Relaxed structures from a DFT study of Ti(NMe2)4 adsorbed on fluorinated β-Ga2O3(010), with 2.9 terminal F and 8.7 bridging F per nm²

They can include metastable forms and reference structures, such as a clean host or a free molecule. Learned potentials proposed many of the starting structures, and made any amorphous part.

A slab (C8F32Ga48H24N4O56Ti), relaxed in r2SCAN+rVV10 with the first 48 atoms held:
173
Lattice="11.595 0 0 -2.9132 11.8541 0 0 0 34" pbc="T T F"
F 0.421 1.846 5.002
F 6.207 1.847 5.006
F 2.45 10.017 5.001
F 8.243 10.016 5
F 1.438 5.93 5.186
F 7.235 5.929 5.186
F 4.337 5.929 5.371
F 10.134 5.93 5.371
Ga 0.072 5.023 6.224
Ga 5.868 5.022 6.224
Ga 2.802 6.839 6.224
Ga 8.6 6.838 6.224
F 1.545 0.019 6.572
F 7.342 0.02 6.572
Ga 1.179 1.976 6.566
Ga 6.975 1.976 6.567
O 1.456 3.825 6.609
F 4.438 3.794 6.647
O 7.253 3.825 6.608
F 10.237 3.793 6.646
O 1.418 8.035 6.608
O 7.216 8.034 6.609
F -1.565 8.067 6.646
F 4.232 8.066 6.645
Ga 1.692 9.885 6.566
Ga 7.489 9.884 6.566
F 1.327 11.842 6.574
F 7.125 11.844 6.573
O 0.003 5.939 7.832
O 2.871 5.923 7.832
O 5.801 5.938 7.832
O 8.669 5.922 7.832
O 2.711 2.022 7.922
O 8.508 2.022 7.923
Ga 2.882 4.02 7.894
Ga 8.68 4.019 7.893
Ga -0.009 7.841 7.893
Ga 5.79 7.84 7.894
O 0.161 9.838 7.921
O 5.959 9.839 7.92
Ga 4.268 1.071 8.055
Ga 10.066 1.071 8.054
O 0.104 1.823 8.086
O 5.9 1.823 8.087
O 2.77 10.037 8.085
O 8.567 10.038 8.085
Ga -1.396 10.79 8.053
Ga 4.402 10.79 8.053
Ga -0.035 4.841 9.312
Ga 5.755 4.844 9.328
Ga 2.905 7.018 9.31
Ga 8.722 7.011 9.316
O 4.147 3.973 9.394
O 9.952 3.963 9.378
O -1.28 7.909 9.374
O 4.519 7.886 9.371
O 7.329 3.839 9.471
O 1.542 3.851 9.475
O 1.34 8.031 9.469
O 7.14 7.997 9.459
O 4.264 0.092 9.627
O 10.069 0.057 9.583
Ga 1.347 1.87 9.564
Ga 7.126 1.851 9.565
Ga 1.524 10.033 9.567
Ga 7.33 10.001 9.551
O -1.391 11.815 9.573
O 4.419 11.797 9.581
O 0.035 5.887 10.837
O 8.608 5.975 10.845
Ga 2.984 4.09 10.934
Ga 8.763 4.065 10.889
O 5.848 5.828 10.893
O 2.798 6.008 10.854
Ga 5.719 7.749 10.867
Ga -0.097 7.813 10.891
O 2.796 2.086 11.025
O 8.591 2.08 10.983
O 0.089 9.811 10.991
O 5.901 9.758 10.966
Ga 10.173 1.084 11.118
O 5.972 1.936 11.096
O 0.172 1.98 11.073
O 8.526 9.878 11.054
O 2.683 9.956 11.087
Ga -1.485 10.795 11.108
Ga 4.327 10.757 11.108
Ga 4.361 1.064 11.235
Ga 0.012 4.865 12.349
Ga 2.824 7.082 12.34
O 4.485 7.764 12.324
O 9.968 4.138 12.405
Ga 5.779 4.803 12.434
Ga 8.634 6.969 12.379
O -1.345 7.752 12.373
O 1.566 3.941 12.509
O 7.374 3.901 12.546
O 4.119 4.139 12.476
O 7.084 7.925 12.487
O 1.244 7.976 12.49
Ga 7.259 9.918 12.518
O 1.455 0.028 12.595
Ga 1.472 1.936 12.563
Ga 7.26 1.854 12.554
Ga 1.447 10.026 12.609
O 4.415 11.806 12.61
O 7.237 11.817 12.584
O 4.328 0.077 12.821
F -0.145 2.136 13.746
F 3.027 9.592 13.688
F 5.783 2.066 13.787
O 8.687 2.08 13.824
F 0.109 5.943 13.836
Ga 5.561 7.862 13.833
F 8.796 9.7 13.813
O 0.005 9.76 13.849
Ga 8.835 3.946 13.883
F 8.615 5.95 13.895
F 5.941 5.953 13.885
F 2.878 6.072 13.857
Ga -0.23 7.917 13.855
O 5.904 9.687 13.864
O 2.793 2.181 13.95
Ga 2.919 4.076 14.03
Ga 10.066 0.878 14.183
Ga 4.52 10.839 14.191
Ga -1.399 10.949 14.18
Ga 4.236 1.089 14.491
F 11.582 0.02 15.069
F 4.474 4.049 15.197
F 3.201 11.504 15.191
F -0.227 11.842 15.312
F 5.92 11.811 15.266
H -0.009 4.294 15.423
F 4.772 7.764 15.412
F -0.735 7.7 15.523
F 9.182 4.098 15.599
H 0.713 2.708 15.766
N 2.071 4.319 15.834
H 6.277 3.038 15.959
C 0.727 3.762 16.029
H 1.274 6.286 15.976
H 6.836 1.371 16.151
H 3.025 6.195 16.218
N 4.721 1.617 16.382
C 2.082 5.687 16.404
C 6.132 2.116 16.511
H 5.07 5.952 16.601
Ti 3.621 3.369 16.929
H 1.745 1.081 17.043
H 0.419 3.877 17.071
H 2.462 11.629 17.213
H 3.63 0.022 17.285
C 4.59 0.513 17.371
H 6.498 5.446 17.508
H 1.901 5.63 17.485
H 6.34 2.295 17.567
C 5.416 5.625 17.576
C 1.598 1.506 18.035
N 4.738 4.418 18.014
H 0.536 1.767 18.134
N 2.444 2.665 18.255
H 5.251 6.444 18.287
H 4.691 0.921 18.38
H 1.816 0.723 18.775
H 6.354 3.798 19.21
C 5.266 3.936 19.274
C 2.107 3.302 19.514
H 1.044 3.579 19.532
H 4.814 2.985 19.559
H 2.696 4.204 19.669
H 5.075 4.66 20.078
H 2.276 2.619 20.36

A slab (C8F32Ga48H24N4O56Ti), relaxed in r2SCAN+rVV10 with the first 48 atoms held:
173
Lattice="11.595 0 0 -2.9132 11.8541 0 0 0 34" pbc="T T F"
F 0.421 1.846 5.002
F 6.207 1.847 5.006
F 2.45 10.017 5.001
F 8.243 10.016 5
F 1.438 5.93 5.186
F 7.235 5.929 5.186
F 4.337 5.929 5.371
F 10.134 5.93 5.371
Ga 0.072 5.023 6.224
Ga 5.868 5.022 6.224
Ga 2.802 6.839 6.224
Ga 8.6 6.838 6.224
F 1.545 0.019 6.572
F 7.342 0.02 6.572
Ga 1.179 1.976 6.566
Ga 6.975 1.976 6.567
O 1.456 3.825 6.609
F 4.438 3.794 6.647
O 7.253 3.825 6.608
F 10.237 3.793 6.646
O 1.418 8.035 6.608
O 7.216 8.034 6.609
F -1.565 8.067 6.646
F 4.232 8.066 6.645
Ga 1.692 9.885 6.566
Ga 7.489 9.884 6.566
F 1.327 11.842 6.574
F 7.125 11.844 6.573
O 0.003 5.939 7.832
O 2.871 5.923 7.832
O 5.801 5.938 7.832
O 8.669 5.922 7.832
O 2.711 2.022 7.922
O 8.508 2.022 7.923
Ga 2.882 4.02 7.894
Ga 8.68 4.019 7.893
Ga -0.009 7.841 7.893
Ga 5.79 7.84 7.894
O 0.161 9.838 7.921
O 5.959 9.839 7.92
Ga 4.268 1.071 8.055
Ga 10.066 1.071 8.054
O 0.104 1.823 8.086
O 5.9 1.823 8.087
O 2.77 10.037 8.085
O 8.567 10.038 8.085
Ga -1.396 10.79 8.053
Ga 4.402 10.79 8.053
Ga -0.049 4.849 9.316
Ga 5.766 4.84 9.309
Ga 2.916 7.015 9.327
Ga 8.707 7.019 9.312
O 4.152 3.973 9.374
O 9.952 3.952 9.374
O -1.281 7.897 9.375
O 4.524 7.888 9.388
O 7.331 3.828 9.471
O 1.533 3.863 9.46
O 1.344 8.023 9.472
O 7.131 8.009 9.472
O 10.063 0.048 9.574
O 4.253 0.067 9.587
Ga 7.146 1.828 9.57
Ga 1.342 1.862 9.553
Ga 1.547 10.013 9.565
Ga 7.323 9.993 9.561
O -1.397 11.805 9.582
O 4.406 11.769 9.626
O 0.064 5.885 10.846
O 8.632 5.97 10.835
Ga 8.771 4.047 10.892
Ga 2.955 4.109 10.874
O 5.871 5.851 10.851
O 2.821 6.028 10.89
Ga -0.092 7.797 10.884
Ga 5.69 7.772 10.924
O 2.772 2.102 10.972
O 8.583 2.054 10.995
O 0.08 9.784 10.981
O 5.879 9.777 11.012
Ga 4.346 1.105 11.118
Ga 10.159 1.069 11.108
O 5.991 1.906 11.096
O 0.149 1.983 11.056
O 2.698 9.931 11.097
O 8.504 9.877 11.069
Ga -1.501 10.78 11.116
Ga 4.313 10.797 11.235
O 4.193 4.089 12.337
Ga 5.847 4.788 12.341
Ga 8.65 6.993 12.347
O 10.016 4.115 12.375
Ga 0.042 4.89 12.379
Ga 2.882 7.063 12.425
O -1.308 7.729 12.387
O 4.539 7.732 12.443
Ga 1.417 1.94 12.525
O 1.589 3.931 12.491
O 7.424 3.892 12.506
O 7.096 7.913 12.508
O 1.289 7.965 12.545
Ga 7.207 9.921 12.55
O 1.433 0.04 12.588
O 4.251 0.059 12.621
Ga 7.225 1.835 12.619
Ga 1.402 10.012 12.55
O 7.223 11.831 12.589
O 4.35 11.785 12.823
F 5.655 2.235 13.719
F -0.12 2.163 13.813
Ga 3.113 4 13.846
F 8.58 5.936 13.848
F 8.809 9.71 13.76
O -0.019 9.778 13.828
F 2.868 9.845 13.788
O 8.672 2.103 13.854
O 2.772 2.175 13.877
Ga 8.906 3.947 13.86
F 5.777 5.814 13.853
F 0.058 5.92 13.892
F 2.719 5.904 13.863
Ga -0.192 7.917 13.87
O 5.881 9.677 13.911
Ga 5.7 7.802 14.021
Ga 10.076 0.909 14.176
Ga 4.139 1.002 14.218
Ga -1.408 10.973 14.187
Ga 4.464 10.757 14.481
F 4.051 7.903 15.038
F 8.68 11.84 15.066
F 2.716 0.042 15.279
F 5.396 0.348 15.29
F 6.008 11.851 15.297
F 3.842 4.148 15.451
F 9.419 4.163 15.525
H 8.517 7.823 15.487
F -0.617 7.763 15.571
H 2.216 9.25 15.807
H 7.625 9.317 15.832
H 7.504 5.702 15.857
N 6.457 7.55 15.891
C 7.728 8.266 16.098
H 5.764 5.555 16.196
H 1.983 7.216 16.299
C 6.653 6.159 16.364
N 4.028 10.235 16.366
C 2.624 9.827 16.627
H 2.248 5.528 16.718
H 1.988 10.695 16.788
Ti 4.747 8.261 16.921
H 6.689 0.359 17.091
C 2.304 6.553 17.096
H 8.048 8.173 17.138
C 4.328 11.309 17.349
H 6.893 6.179 17.432
H 5.384 11.538 17.367
N 3.663 6.841 17.524
H 2.585 9.229 17.555
H 4.207 4.835 17.821
H 6.997 10.11 17.773
H 1.597 6.653 17.931
H 4.017 10.978 18.343
C 4.167 5.778 18.377
N 5.533 8.813 18.584
C 6.647 9.735 18.733
H 5.163 6.005 18.755
H 3.502 5.636 19.24
H 7.492 9.247 19.235
H 6.357 10.598 19.346
H 4.139 7.848 19.836
C 5.019 8.481 19.902
H 4.743 9.397 20.442
H 5.78 7.97 20.509

A slab (C8F32Ga48H24N4O56Ti), relaxed in r2SCAN+rVV10 with the first 48 atoms held:
173
Lattice="11.595 0 0 -2.9132 11.8541 0 0 0 34" pbc="T T F"
F 0.421 1.846 5.002
F 6.207 1.847 5.006
F 2.45 10.017 5.001
F 8.243 10.016 5
F 1.438 5.93 5.186
F 7.235 5.929 5.186
F 4.337 5.929 5.371
F 10.134 5.93 5.371
Ga 0.072 5.023 6.224
Ga 5.868 5.022 6.224
Ga 2.802 6.839 6.224
Ga 8.6 6.838 6.224
F 1.545 0.019 6.572
F 7.342 0.02 6.572
Ga 1.179 1.976 6.566
Ga 6.975 1.976 6.567
O 1.456 3.825 6.609
F 4.438 3.794 6.647
O 7.253 3.825 6.608
F 10.237 3.793 6.646
O 1.418 8.035 6.608
O 7.216 8.034 6.609
F -1.565 8.067 6.646
F 4.232 8.066 6.645
Ga 1.692 9.885 6.566
Ga 7.489 9.884 6.566
F 1.327 11.842 6.574
F 7.125 11.844 6.573
O 0.003 5.939 7.832
O 2.871 5.923 7.832
O 5.801 5.938 7.832
O 8.669 5.922 7.832
O 2.711 2.022 7.922
O 8.508 2.022 7.923
Ga 2.882 4.02 7.894
Ga 8.68 4.019 7.893
Ga -0.009 7.841 7.893
Ga 5.79 7.84 7.894
O 0.161 9.838 7.921
O 5.959 9.839 7.92
Ga 4.268 1.071 8.055
Ga 10.066 1.071 8.054
O 0.104 1.823 8.086
O 5.9 1.823 8.087
O 2.77 10.037 8.085
O 8.567 10.038 8.085
Ga -1.396 10.79 8.053
Ga 4.402 10.79 8.053
Ga -0.049 4.849 9.316
Ga 5.766 4.84 9.309
Ga 2.916 7.015 9.327
Ga 8.707 7.018 9.312
O 4.152 3.973 9.374
O 9.952 3.952 9.374
O -1.281 7.897 9.375
O 4.524 7.888 9.388
O 7.331 3.828 9.471
O 1.533 3.863 9.46
O 1.344 8.023 9.472
O 7.131 8.009 9.472
O 10.063 0.048 9.574
O 4.253 0.067 9.587
Ga 7.145 1.828 9.57
Ga 1.342 1.862 9.553
Ga 1.547 10.013 9.565
Ga 7.323 9.993 9.561
O -1.398 11.805 9.582
O 4.406 11.769 9.626
O 0.064 5.885 10.846
O 8.632 5.97 10.835
Ga 8.771 4.047 10.892
Ga 2.955 4.109 10.874
O 5.871 5.851 10.851
O 2.821 6.028 10.889
Ga -0.092 7.797 10.884
Ga 5.69 7.772 10.924
O 2.772 2.101 10.972
O 8.583 2.054 10.995
O 0.08 9.784 10.981
O 5.878 9.777 11.012
Ga 4.346 1.105 11.119
Ga 10.158 1.069 11.107
O 5.991 1.905 11.096
O 0.148 1.983 11.056
O 2.698 9.931 11.097
O 8.504 9.877 11.069
Ga -1.501 10.78 11.116
Ga 4.312 10.797 11.235
O 4.193 4.088 12.337
Ga 5.846 4.788 12.341
Ga 8.649 6.993 12.348
O 10.016 4.116 12.376
Ga 0.042 4.89 12.38
Ga 2.881 7.064 12.425
O -1.309 7.729 12.386
O 4.539 7.732 12.442
Ga 1.417 1.94 12.524
O 1.589 3.931 12.49
O 7.424 3.892 12.506
O 7.095 7.912 12.508
O 1.288 7.965 12.545
Ga 7.207 9.92 12.55
O 1.432 0.04 12.588
O 4.25 0.059 12.622
Ga 7.225 1.835 12.62
Ga 1.401 10.012 12.55
O 7.223 11.831 12.588
O 4.35 11.785 12.823
F 5.655 2.233 13.72
F -0.12 2.163 13.812
Ga 3.113 3.999 13.845
F 8.579 5.936 13.849
F 8.808 9.709 13.761
O -0.02 9.777 13.829
F 2.866 9.848 13.79
O 8.672 2.103 13.853
O 2.772 2.174 13.877
Ga 8.905 3.947 13.86
F 5.776 5.814 13.853
F 0.059 5.92 13.893
F 2.72 5.903 13.862
Ga -0.194 7.917 13.87
O 5.881 9.676 13.91
Ga 5.697 7.801 14.021
Ga 10.076 0.91 14.175
Ga 4.138 1.002 14.22
Ga -1.409 10.972 14.187
Ga 4.465 10.757 14.481
F 4.046 7.907 15.034
F 8.678 11.841 15.065
F 2.713 0.041 15.279
F 5.391 0.349 15.297
F 6.007 11.852 15.295
F 3.842 4.147 15.451
F 9.419 4.163 15.525
H 8.509 7.828 15.487
F -0.627 7.763 15.569
H 2.209 9.266 15.807
H 7.613 9.32 15.836
H 7.502 5.705 15.863
N 6.449 7.55 15.893
C 7.718 8.268 16.1
H 5.762 5.553 16.197
H 1.971 7.224 16.285
C 6.649 6.16 16.367
N 4.03 10.236 16.366
C 2.625 9.832 16.632
H 2.228 5.532 16.696
H 1.995 10.702 16.807
Ti 4.736 8.258 16.922
H 6.704 0.362 17.09
C 2.287 6.555 17.08
H 8.04 8.175 17.139
C 4.336 11.308 17.35
H 6.885 6.181 17.436
H 5.395 11.53 17.369
N 3.647 6.835 17.512
H 2.588 9.225 17.554
H 4.184 4.827 17.804
H 6.992 10.091 17.795
H 1.578 6.652 17.913
H 4.022 10.98 18.343
C 4.145 5.769 18.363
N 5.515 8.8 18.591
H 5.141 5.991 18.743
C 6.634 9.713 18.751
H 3.478 5.626 19.225
H 7.472 9.217 19.257
H 6.345 10.575 19.366
H 4.109 7.835 19.831
C 4.991 8.464 19.905
H 4.714 9.38 20.446
H 5.747 7.948 20.515

A slab (C8F32Ga48H24N4O56Ti), relaxed in r2SCAN+rVV10 with the first 48 atoms held:
173
Lattice="11.595 0 0 -2.9132 11.8541 0 0 0 34" pbc="T T F"
F 0.421 1.846 5.002
F 6.207 1.847 5.006
F 2.45 10.017 5.001
F 8.243 10.016 5
F 1.438 5.93 5.186
F 7.235 5.929 5.186
F 4.337 5.929 5.371
F 10.134 5.93 5.371
Ga 0.072 5.023 6.224
Ga 5.868 5.022 6.224
Ga 2.802 6.839 6.224
Ga 8.6 6.838 6.224
F 1.545 0.019 6.572
F 7.342 0.02 6.572
Ga 1.179 1.976 6.566
Ga 6.975 1.976 6.567
O 1.456 3.825 6.609
F 4.438 3.794 6.647
O 7.253 3.825 6.608
F 10.237 3.793 6.646
O 1.418 8.035 6.608
O 7.216 8.034 6.609
F -1.565 8.067 6.646
F 4.232 8.066 6.645
Ga 1.692 9.885 6.566
Ga 7.489 9.884 6.566
F 1.327 11.842 6.574
F 7.125 11.844 6.573
O 0.003 5.939 7.832
O 2.871 5.923 7.832
O 5.801 5.938 7.832
O 8.669 5.922 7.832
O 2.711 2.022 7.922
O 8.508 2.022 7.923
Ga 2.882 4.02 7.894
Ga 8.68 4.019 7.893
Ga -0.009 7.841 7.893
Ga 5.79 7.84 7.894
O 0.161 9.838 7.921
O 5.959 9.839 7.92
Ga 4.268 1.071 8.055
Ga 10.066 1.071 8.054
O 0.104 1.823 8.086
O 5.9 1.823 8.087
O 2.77 10.037 8.085
O 8.567 10.038 8.085
Ga -1.396 10.79 8.053
Ga 4.402 10.79 8.053
Ga -0.033 4.843 9.31
Ga 5.75 4.851 9.318
Ga 2.913 7.022 9.308
Ga 8.719 7.006 9.344
O 4.153 3.957 9.374
O 9.947 3.981 9.378
O -1.271 7.893 9.384
O 4.518 7.902 9.374
Ga 7.142 1.859 9.549
O 1.533 3.83 9.471
O 7.329 3.864 9.46
O 1.337 8.019 9.482
O 7.143 8.018 9.473
O 4.262 0.04 9.571
O 10.052 0.059 9.579
Ga 1.35 1.83 9.565
Ga 1.54 9.992 9.577
Ga 7.345 10.006 9.565
O -1.391 11.769 9.623
O 4.399 11.799 9.583
O 0.079 5.86 10.85
O 2.829 5.984 10.834
Ga 2.973 4.056 10.888
Ga 8.746 4.12 10.879
O 5.856 5.885 10.851
O 8.623 6.04 10.919
Ga -0.104 7.781 10.918
Ga 5.708 7.794 10.885
O 2.787 2.048 10.988
O 5.943 1.964 11.048
O 8.573 2.097 10.959
O 5.886 9.778 10.984
Ga 4.358 1.054 11.105
Ga 10.142 1.097 11.106
O 0.192 1.898 11.088
O 0.088 9.79 11.053
O 2.705 9.878 11.099
O 8.497 9.926 11.101
Ga 4.302 10.769 11.116
Ga -1.488 10.793 11.22
O 9.994 4.082 12.336
Ga 0.047 4.793 12.336
Ga 2.838 7.032 12.331
O 4.215 4.104 12.366
Ga 5.84 4.875 12.378
O -1.256 7.769 12.406
O 4.479 7.76 12.378
Ga 7.223 1.935 12.504
O 1.618 3.88 12.482
O 7.383 3.909 12.462
Ga 8.695 7.066 12.489
O 1.286 7.948 12.55
O 7.245 0.035 12.581
O 10.06 0.045 12.605
Ga 1.435 1.847 12.595
O 7.089 7.963 12.566
Ga 1.399 9.918 12.609
Ga 7.211 9.996 12.561
O 1.425 11.827 12.602
O -1.435 11.791 12.805
F -0.138 2.231 13.724
O 2.87 2.107 13.844
F 5.672 2.237 13.777
Ga 3.088 3.955 13.844
Ga 8.918 3.976 13.849
F 0.022 5.807 13.848
F 8.422 5.829 13.838
F 2.774 5.914 13.783
F 2.992 9.748 13.848
O 5.787 9.774 13.842
F 8.677 9.835 13.827
O 8.576 2.153 13.861
F 5.808 5.917 13.885
Ga 5.596 7.912 13.869
Ga -0.201 7.788 14.054
O 0.102 9.692 14.105
Ga 4.315 0.96 14.154
Ga 9.964 0.998 14.192
Ga 4.427 10.992 14.191
Ga -1.398 10.842 14.467
F -1.835 7.681 14.875
F 5.896 0.122 15.007
F 11.276 0.253 15.167
F 8.592 0.042 15.284
F 3.231 0.058 15.327
F 9.665 4.108 15.439
H 2.575 8.248 15.367
F 3.494 4.19 15.538
F 5.034 7.762 15.533
H 2.504 6.55 15.823
N 0.634 7.56 15.883
C 2.098 7.538 16.037
H 0.507 5.466 16.105
H 8.872 8.68 16.276
H 7.96 10.197 16.318
N -1.534 10.453 16.414
H -0.977 6.319 16.507
H 3.703 9.401 16.463
C 0.106 6.365 16.575
Ti 0.393 9.457 16.693
C 8.828 9.669 16.717
H 1.918 0.606 16.953
H 2.374 7.758 17.078
N 1.958 10.42 17.148
H 3.95 11.06 17.058
H 5.059 0.665 17.242
C 3.384 10.134 17.2
H 0.251 0.164 17.296
C -1.637 11.654 17.291
H 0.428 6.377 17.618
H 8.713 9.602 17.798
C 1.711 11.691 17.812
H 3.563 0.03 17.938
H -1.7 7.774 18.02
H 3.673 9.736 18.185
H -1.374 11.363 18.313
N 0.054 8.871 18.478
H 2.168 11.695 18.81
C -1.101 8.078 18.872
H -0.779 7.17 19.397
H 1.79 9.627 19.404
H -1.74 8.642 19.564
C 0.88 9.092 19.651
H 1.157 8.132 20.107
H 0.332 9.661 20.416

The free adsorbate (C8H24N4Ti), relaxed in r2SCAN+rVV10:
37
C8H24N4Ti
Ti -0.001 0.007 0.004
C -2.424 -1.103 1.154
N -1.166 -0.453 1.452
C -1.015 -0.171 2.859
H -2.507 -2.075 1.663
H -3.283 -0.494 1.474
H -2.522 -1.281 0.08
H -1.82 0.481 3.231
H -0.065 0.329 3.05
H -1.044 -1.092 3.461
C 2.103 -1.414 -1.393
N 0.913 -1.567 -0.585
C 0.632 -2.948 -0.276
H 2.302 -0.358 -1.592
H 2.99 -1.835 -0.895
H 2.003 -1.925 -2.363
H 0.475 -3.542 -1.19
H -0.265 -3.027 0.339
H 1.463 -3.418 0.273
C -1.01 0.338 -2.854
N -1.011 0.703 -1.46
C -2.007 1.706 -1.148
H -0.254 -0.424 -3.046
H -0.796 1.204 -3.498
H -1.986 -0.064 -3.17
H -1.996 1.943 -0.08
H -1.826 2.642 -1.698
H -3.022 1.367 -1.405
C 1.392 2.712 0.206
N 1.263 1.324 0.575
C 2.328 0.881 1.448
H 0.579 3.007 -0.46
H 1.367 3.369 1.088
H 2.342 2.907 -0.314
H 2.218 -0.182 1.683
H 3.318 1.019 0.986
H 2.331 1.434 2.399
